First-principles data

* GeSn8C3 (P3m1, No. 156): MS2 (remark: doubtful: it includes the strain energy of another functional's geometry) energy of formation 0.58 eV per atom
* intermetallic CeAu4ZnGa (P4/nmm, No. 129): PET-OMat-S (machine-learned potential) energy of formation -0.47 eV per atom
* Y3ScGeBiSe2 (Pm): MS-PBEl (remark: doubtful: it includes the strain energy of another functional's geometry) energy of formation -1.36 eV per atom
* intermetallic Ni2AgPb (P4/mmm, No. 123): LDA (remark: doubtful: it includes the strain energy of another functional's geometry) energy of formation 0.19 eV per atom
* intermetallic Mn3Co2PtNi2 (Fmmm, No. 69): LDA (remark: doubtful: it includes the strain energy of another functional's geometry) energy of formation 0.05 eV per atom
* Cd3Zn2Se3Te2 (Cm): PET-OMat-S (machine-learned potential) energy of formation -0.56 eV per atom
* intermetallic Mn2Ir4GaAl (P4/mmm, No. 123): r2SCAN+rVV10 energy of formation -0.62 eV per atom
* intermetallic Sr2Rh2Pt (Immm, No. 71): r2SCAN energy of formation -0.48 eV per atom
* InAl2BSb4 (P-4m2, No. 115): PBEsol energy of formation 0.17 eV per atom
* intermetallic NbMn8Ni3 (P3m1, No. 156): LDA (remark: doubtful: it includes the strain energy of another functional's geometry) energy of formation 0.05 eV per atom
* Sr3Ga (P4/mmm): LDA energy of formation -0.20 eV per atom
* lanthanum bismuth telluride La4Bi3Te (P2/c, No. 13): MS-PBEl (remark: doubtful: it includes the strain energy of another functional's geometry) energy of formation -1.29 eV per atom
* magnesium mercury cadmium selenide Mg2HgCdSe4 (P3m1, No. 156): r2SCAN energy of formation -0.97 eV per atom
* niobium indium fluoride NbInF3 (Pm-3m, No. 221): r2SCAN-L energy of formation -1.81 eV per atom
* HgAt2 (I-42d): optB86b-vdW (remark: doubtful: it includes the strain energy of another functional's geometry) energy of formation -0.32 eV per atom
* mercury zinc sulfide Hg3ZnS4 (Amm2, No. 38), atomic ordering with Ima2 symmetry: BEEF-vdW (remark: doubtful: it includes the strain energy of another functional's geometry) energy of formation -0.22 eV per atom
* scandium hafnium nitride ScHfN (P-6m2, No. 187): r2SCAN energy of formation -1.39 eV per atom
* K2MnGeF6 (R-3, No. 148): HSE06 energy of formation -2.64 eV per atom
* Au2GeO3 (P2_1/m, No. 11): PBEsol+D3(BJ) (remark: doubtful: it includes the strain energy of another functional's geometry) energy of formation -0.63 eV per atom
* intermetallic Hg4LaZn (Pmma, No. 51): PBEsol energy of formation -0.32 eV per atom
* intermetallic MgY3Al2 (P4/mmm, No. 123): PET-MAD-S 1.6 (machine-learned potential) energy of formation -0.36 eV per atom
* Ge4H8N2S2 (C2/c): r2SCAN+rVV10+SOC energy of formation 0.05 eV per atom
* TaW3S7Te (P3m1, No. 156): LDA (remark: doubtful: it includes the strain energy of another functional's geometry) energy of formation -0.93 eV per atom
* intermetallic BaFe2Ga5 (Immm, No. 71): HSE06 energy of formation -0.17 eV per atom
* MgIn2GeN4 (Pmm2): vdW-DF3-opt1 (remark: doubtful: it includes the strain energy of another functional's geometry) energy of formation -0.17 eV per atom
* Ga7P2As4Sb (R3m, No. 160): PET-OMAD-S (machine-learned potential) energy of formation -0.29 eV per atom
* iron zinc silicide Fe2ZnSi (P4/mmm, No. 123): vdW-DF2 (remark: doubtful: it includes the strain energy of another functional's geometry) energy of formation 0.16 eV per atom
* intermetallic LaIrZn (P-62m, No. 189): SevenNet-0 (machine-learned potential) energy of formation -0.64 eV per atom
* Cd2SeTe (P4/nmm, No. 129): LDA (remark: doubtful: it includes the strain energy of another functional's geometry) energy of formation -0.31 eV per atom
* intermetallic Ni8AuPdSn2 (P3m1, No. 156): r2SCAN (remark: doubtful: it includes the strain energy of another functional's geometry) energy of formation -0.01 eV per atom
* C4H3BrN2 (P2_1/c, No. 14): r2SCAN+D3(BJ) (remark: doubtful: it includes the strain energy of another functional's geometry) energy of formation 0.01 eV per atom
* intermetallic Mg5Ag6Pb (Immm, No. 71): HSE06 energy of formation -0.18 eV per atom